Simulation summary

r2SCAN+rVV10 predicts that an antiparallel bilayer of HfSe2 midway between AbC AcB and AbC BaC stacking (under a vertical pressure of 1 GPa, sites lettered from the bottom, anions in capitals) (remark: not checked against measurements) has an enthalpy difference ΔH with respect to the AbC AcB stacking order of 19.22 meV per unit cell and an interlayer gap Δz between the interfacial atomic planes of 3.137 Å.